DFT results

compound & space group & method & remark & top zone-centre optical mode [cm^-1] \\
\hline
W$_2$NiAl$_5$ & P4/mmm, no. 123 & MACE-MPA-0 (machine-learned potential) & without LO-TO splitting & 346 \\